[r²SCAN+rVV10] NO on the siloxane-terminated α-quartz SiO2(0001) surface, coverage 0.70 per nm², intact: minimum nonbonded N(ads)···O(surf) distance = 2.93 Å, maximum change in N–O bond length upon adsorption = 0.001 Å